Computed values

Task: estimate the HSEsol result for BaSrO2 (P63/mmc).
Answer: heat of formation -2.74 eV/atom